Computed values

compound  case  method  remark  result
gaseous TeMe(NHMe)  name: methyl(methylamido)tellurium  B2GP-PLYP-D3(BJ)//ωB97X-D3(BJ)  not checked against measurements; the ion is at best metastable  adiabatic electron affinity -0.03 eV; anion vertical detachment energy 1.34 eV
gaseous ZnMe(CH2Ph)  name: (benzyl)(methyl)zinc  B2GP-PLYP-D3(BJ)//ωB97X-D3(BJ)  not checked against measurements; the ion is at best metastable  adiabatic electron affinity -0.21 eV; anion vertical detachment energy 0.46 eV
gaseous GeMe3(OCH2CF3)  name: trimethyl(2,2,2-trifluoroethoxy)germane  r2SCAN-D4//ωB97X-D3(BJ)  not checked against measurements; the ion is at best metastable; a dipole-bound anion wouldn't show in this basis  adiabatic electron affinity -0.54 eV
gaseous C2F5I  name: pentafluoroiodoethane  ωB97M-V//ωB97X-D3(BJ)  not checked against measurements  adiabatic electron affinity 1.38 eV; anion vertical detachment energy 2.94 eV
gaseous InMe2(NHMe2)  name: (dimethylamine)dimethylindium  ωB97M-V//ωB97X-D3(BJ)  not checked against measurements  adiabatic electron affinity (the anion is in loosely held pieces) 0.83 eV
gaseous SiEtCl3  name: trichloro(ethyl)silane  B2GP-PLYP-D3(BJ)//ωB97X-D3(BJ)  -  adiabatic electron affinity 0.24 eV
gaseous Nb(NtBu)Cl  name: (tert-butylimido)chloroniobium  r2SCAN-D4//ωB97X-D3(BJ)  not checked against measurements; a ground state's spin is unsure  adiabatic electron affinity 1.42 eV; anion vertical detachment energy 1.78 eV
gaseous CF3CHCHCF2  -  ωB97M-V//ωB97X-D3(BJ)  not checked against measurements  adiabatic electron affinity 1.54 eV
gaseous SO2F  name: fluorodioxosulfur  PBE0-D3(BJ)//ωB97X-D3(BJ)  this method's mean absolute error is over its lab check's limit  adiabatic electron affinity 3.67 eV
gaseous Ge2H6  name: digermane  B2GP-PLYP-D3(BJ)//ωB97X-D3(BJ)  not checked against measurements; the ion is at best metastable  adiabatic electron affinity -0.36 eV; anion vertical detachment energy 1.07 eV
gaseous Zr(MeCp)2Me(OMe)  name: methoxo(methyl)bis(methylcyclopentadienyl)zirconium  ωB97M-V//ωB97X-D3(BJ)  not checked against measurements; the ion is at best metastable  adiabatic electron affinity -0.04 eV; anion vertical detachment energy 0.32 eV
gaseous ReO(NH2)  name: amidooxorhenium  r2SCAN-D4//ωB97X-D3(BJ)  not checked against measurements; a ground state's spin is unsure  adiabatic electron affinity 1.30 eV; anion vertical detachment energy 1.59 eV
gaseous NbBr  name: niobium monobromide  PBE0-D3(BJ)//ωB97X-D3(BJ)  not checked against measurements; a ground state's spin is unsure  adiabatic electron affinity 1.20 eV; anion vertical detachment energy 1.34 eV
gaseous GaMe(OH2)  name: aqua(methyl)gallium  ωB97M-V//ωB97X-D3(BJ)  not checked against measurements; more diffuse functions might bind the anion more; the ion is at best metastable; a dipole-bound anion wouldn't show in this basis  adiabatic electron affinity (the anion is in loosely held pieces) -0.02 eV
gaseous AlMe2Et  name: ethyldimethylaluminium  ωB97M-V//ωB97X-D3(BJ)  not checked against measurements; the ion is at best metastable  adiabatic electron affinity -0.17 eV; anion vertical detachment energy 0.55 eV
gaseous CF2ClCF2  -  ωB97M-V//ωB97X-D3(BJ)  not checked against measurements  adiabatic electron affinity (the anion is in loosely held pieces) 2.48 eV
gaseous W(OMe)2  name: dimethoxotungsten  PBE0-D3(BJ)//ωB97X-D3(BJ)  not checked against measurements; a ground state's spin is unsure; the ion is at best metastable  adiabatic electron affinity 0.07 eV
gaseous Fe(C4H6)(CO)  name: (butadiene)(carbonyl)iron  ωB97M-V//ωB97X-D3(BJ)  not checked against measurements; the double hybrid and the other functionals disagree; spin-contaminated  adiabatic electron affinity 0.77 eV
gaseous Al(tBu)Cl2  name: (tert-butyl)dichloroaluminium  ωB97M-V//ωB97X-D3(BJ)  not checked against measurements  adiabatic electron affinity 0.86 eV; anion vertical detachment energy 1.85 eV
gaseous WCp2H2  name: bis(cyclopentadienyl)dihydridotungsten  ωB97M-V//ωB97X-D3(BJ)  not checked against measurements; the ion is at best metastable  adiabatic electron affinity -0.77 eV; anion vertical detachment energy 0.71 eV
gaseous TeOCl  name: chlorooxotellurium  ωB97M-V//ωB97X-D3(BJ)  a ground state's spin is unsure  adiabatic electron affinity 2.23 eV
gaseous CF3OCHF2  name: difluoromethyl trifluoromethyl ether  ωB97M-V//ωB97X-D3(BJ)  not checked against measurements  adiabatic electron affinity (the anion is in loosely held pieces) 0.44 eV
gaseous AsN  name: arsenic mononitride  B2GP-PLYP-D3(BJ)//ωB97X-D3(BJ)  not checked against measurements; spin-contaminated  adiabatic electron affinity 0.01 eV; anion vertical detachment energy -0.02 eV
gaseous CMe  name: methylcarbon  r2SCAN-D4//ωB97X-D3(BJ)  this method's mean absolute error is over its lab check's limit  adiabatic electron affinity 0.68 eV